With r2SCAN+rVV10, we obtain for the reaction O-GaEt2* + H2O2 → O-GaEt(OOH)* + C2H6 (co-reactant's ligand exchange; following O-H* + GaEt3 → O-GaEt2* + C2H6; the grafted Ga is bonded to one O and one OH of the surface) on OH-terminated α-cristobalite SiO2(101) with 4.9 OH nm⁻² as single silanols (in-plane supercell area of 1.63 nm²) a highest occupied level of the slab (after the step, with any gaseous product gone, relative to vacuum) of -6.22 eV, a lowest unoccupied level of the slab (after the step, with any gaseous product gone, relative to vacuum) of -1.75 eV and a change in the cell's outward dipole (after the step, with any gaseous product gone, from the surface before the step) of -0.24 e Å.